Calculated properties

| compound | symmetry | system | method | fill factor of the top cell [%] |
|---|---|---|---|---|
| In3GaP4 | P-43m | thickness: 1500, lifetime: 10 | a simulation of the tandem cell | 82 |